{"formula": "gas-phase dissociation ZnH(OEt) → Zn(OEt) + H", "xc": "ωB97M-V//ωB97X-D3(BJ)", "remark": "not checked against measurements", "bond cleavage energy at 0 K [eV]": 3.49}
{"formula": "the gas-phase dissociation GeMe3(CH2Ph) → GeMe3 + CH2Ph", "xc": "PBE0-D3(BJ)//ωB97X-D3(BJ)", "remark": "not checked against measurements", "bond cleavage energy at 0 K [eV]": 2.87}
{"formula": "the gas-phase dissociation HSCH2CH2SH → HSCH2CH2S + H", "case": "parent molecule: 1,2-ethanedithiol", "xc": "B2GP-PLYP-D3(BJ)//ωB97X-D3(BJ)", "remark": "not checked against measurements", "bond cleavage energy at 0 K [eV]": 3.57}
{"formula": "the gas-phase dissociation RuI(CO)3 → RuI(CO)2 + CO", "xc": "B2GP-PLYP-D3(BJ)//ωB97X-D3(BJ)", "remark": "not checked against measurements", "bond cleavage energy at 0 K [eV]": 1.40}
{"formula": "the gas-phase dissociation NbI3 → NbI2 + I", "xc": "r2SCAN-D4//ωB97X-D3(BJ)", "remark": "not checked against measurements", "bond cleavage energy at 0 K [eV]": 3.02}
{"formula": "the gas-phase dissociation SiH3(StBu) → SiH3 + StBu", "xc": "r2SCAN-D4//ωB97X-D3(BJ)", "remark": "not checked against measurements", "bond cleavage energy at 0 K [eV]": 3.42}
{"formula": "gas-phase dissociation GaMe2(NiPr2) → GaMe2 + NiPr2", "xc": "PBE0-D3(BJ)//ωB97X-D3(BJ)", "remark": "not checked against measurements", "bond cleavage energy at 0 K [eV]": 3.19}
{"formula": "bond scission in a free TiH3(SH) molecule to form TiH3 and SH", "xc": "PBE0-D3(BJ)//ωB97X-D3(BJ)", "remark": "not checked against measurements", "bond cleavage energy at 0 K [eV]": 3.20}
{"formula": "gas-phase dissociation C6F14 → n-C3F7 + n-C3F7", "case": "parent molecule: perfluorohexane", "xc": "r2SCAN-D4//ωB97X-D3(BJ)", "remark": "not checked against measurements", "bond cleavage energy at 0 K [eV]": 3.25}
{"formula": "HfF2Cl + Cl channel of gas-phase HfF2Cl2 dissociation", "xc": "PBE0-D3(BJ)//ωB97X-D3(BJ)", "remark": "not checked against measurements", "bond cleavage energy at 0 K [eV]": 5.21}
{"formula": "bond scission in a free MnCl(CO)5 molecule to form MnCl(CO)4 and CO", "xc": "PBE0-D3(BJ)//ωB97X-D3(BJ)", "remark": "not checked against measurements", "bond cleavage energy at 0 K [eV]": 1.21}
{"formula": "gas-phase dissociation SiF3(SMe) → SiF2(SMe) + F", "xc": "ωB97M-V//ωB97X-D3(BJ)", "remark": "not checked against measurements", "bond cleavage energy at 0 K [eV]": 6.88}
{"formula": "bond scission in a free Re(OH)2 molecule to form Re(OH) and OH", "xc": "CCSD(T)//ωB97X-D3(BJ)", "remark": "not checked against measurements; a ground state's spin is unsure", "bond cleavage energy at 0 K [eV]": 4.49}
{"formula": "Fe(CO)2 + F channel of gas-phase FeF(CO)2 dissociation", "xc": "r2SCAN-D4//ωB97X-D3(BJ)", "remark": "not checked against measurements; the double hybrid and the other functionals disagree; a ground state's spin is unsure", "bond cleavage energy at 0 K [eV]": 5.26}
{"formula": "the gas-phase dissociation Mo(NtBu)F → MoF + NtBu", "xc": "B2GP-PLYP-D3(BJ)//ωB97X-D3(BJ)", "remark": "not checked against measurements", "bond cleavage energy at 0 K [eV]": 5.13}
{"formula": "the gas-phase dissociation CdH → Cd + H", "xc": "ωB97M-V//ωB97X-D3(BJ)", "remark": "not checked against measurements", "bond cleavage energy at 0 K [eV]": 0.82}
{"formula": "the gas-phase dissociation GaHI2 → GaHI + I", "xc": "B2GP-PLYP-D3(BJ)//ωB97X-D3(BJ)", "remark": "not checked against measurements", "bond cleavage energy at 0 K [eV]": 3.06}
{"formula": "bond scission in a free W(CO)5 molecule to form W(CO)4 and CO", "xc": "B2GP-PLYP-D3(BJ)//ωB97X-D3(BJ)", "remark": "not checked against measurements", "bond cleavage energy at 0 K [eV]": 1.99}
{"formula": "the gas-phase dissociation BMe2(NMe3) → BMe(NMe3) + CH3", "xc": "CCSD(T)//ωB97X-D3(BJ)", "remark": "not checked against measurements", "bond cleavage energy at 0 K [eV]": 3.61}
{"formula": "the gas-phase dissociation GeH(CF3) → Ge(CF3) + H", "xc": "CCSD(T)//ωB97X-D3(BJ)", "remark": "not checked against measurements", "bond cleavage energy at 0 K [eV]": 2.94}
{"formula": "the gas-phase dissociation RhMeCl2 → RhMeCl + Cl", "xc": "PBE0-D3(BJ)//ωB97X-D3(BJ)", "remark": "not checked against measurements; a ground state's spin is unsure", "bond cleavage energy at 0 K [eV]": 3.04}
{"formula": "gas-phase dissociation BH(NMe2) → BH + NMe2", "xc": "CCSD(T)//ωB97X-D3(BJ)", "remark": "not checked against measurements", "bond cleavage energy at 0 K [eV]": 4.54}
{"formula": "GeCl2(O2CH) + Cl channel of gas-phase GeCl3(O2CH) dissociation", "xc": "B2GP-PLYP-D3(BJ)//ωB97X-D3(BJ)", "remark": "not checked against measurements", "bond cleavage energy at 0 K [eV]": 3.77}
{"formula": "gas-phase dissociation SiH2(nPr) → SiH2 + nPr", "xc": "ωB97M-V//ωB97X-D3(BJ)", "remark": "not checked against measurements", "bond cleavage energy at 0 K [eV]": 2.50}